Calculated properties

TaCN3 [R-3] / r2SCAN+rVV10 / density: 7.53 g/cm³ / energy above competing phases: 181 meV/atom / cohesive energy: 6.62 eV/atom